Q: What does HSE12s give for TaPt2S2Se4 (space group P3m1)?
A: The average DOS within approximately ±0.4 eV of the Fermi level is 0.189 states/eV per atom.